First-principles data

Crystal & Space group & Theory & net magnetic moment μ [Bohr magnetons per atom] \\
\hline
Y2NpPuO8 & Pmmm & DFT-r2SCAN & 0.42 \\
YSc$_8$ & I4/mmm & DFT-r2SCAN & 0.92 \\
Sr$_3$CaGa & P4$_2$/mnm & DFT-r2SCAN & 0.01 \\
VRuPt$_2$ & Pmmn & DFT-r2SCAN & 0.16 \\
Sc4CoRu & P4/mmm & DFT-r2SCAN & 0.17 \\
Sc3VRu4 & P4/mmm & DFT-r2SCAN & 0.00 \\
Co$_4$NiPt$_4$ & I4/mmm & DFT-r2SCAN & 1.14 \\
Sc6Ga2Al & Immm & DFT-r2SCAN & 0.00 \\
NiMn$_5$O$_4$(BO$_3$)$_2$ & Pmc2$_1$ & r²SCAN+U & 0.00 \\
K$_4$MnMo$_3$O$_{12}$ & P$\bar{1}$ & r²SCAN+U & 0.00 \\
ZrPd$_5$Al$_4$ & P4/mmm & DFT-r2SCAN & 0.01 \\
Rb3Sr2US6 & C2/m & r²SCAN+rVV10 & 0.08 \\
Cs$_2$UNp$_2$S$_6$ & C2/m & r²SCAN+rVV10 & 0.91 \\
Ba$_2$AgPuO$_6$ & C2/m & r²SCAN+U & 0.00 \\
Li3CuNi2O6 & C2/m & r²SCAN+U & 0.00 \\
Tl$_2$PuO$_2$Cl$_4$ & C2/m & r²SCAN+rVV10 & 0.22 \\
K$_4$CePa$_3$N$_8$ & R$\bar{3}$m & DFT-r2SCAN & 0.06 \\
Ti2TaNb & F-43m & DFT-r2SCAN & 0.46 \\
TaCo$_3$B$_2$ & Imma & DFT-r2SCAN & 0.00 \\
Cs$_3$SrCu$_2$Br$_9$ & P$\bar{3}$m1 & r²SCAN+rVV10 & 0.00 \\
Sc$_{12}$TiAl$_3$ & P4/mmm & DFT-r2SCAN & 0.19 \\
Co(SO$_4$)F & P$\bar{1}$ & r²SCAN+U & 0.00 \\
Sc$_8$CoAg$_2$ & C2/m & DFT-r2SCAN & 0.08 \\
TiNiRhPt & Pmmm & DFT-r2SCAN & 0.17 \\
AlVAsO$_6$ & P4$_2$nm & r²SCAN+U & 0.00 \\
LiNiOF$_2$ & P2$_1$/c & r²SCAN+U & 0.00 \\
Cs2Hg2UCl6 & C2/m & r²SCAN+rVV10 & 0.18 \\
Mn$_2$Al$_5$ & C2/m & DFT-r2SCAN & 0.00 \\
V$_4$CNS$_2$ & P$\bar{3}$m1 & DFT-r2SCAN & 0.00 \\
SrGd$_2$PdO$_5$ & P4/mbm & DFT-r2SCAN & 0.00 \\
CuHg(SeO3)2 & P21/c & DFT-r2SCAN & 0.00 \\
Fe$_5$NiPt$_2$ & Pbam & DFT-r2SCAN & 2.05 \\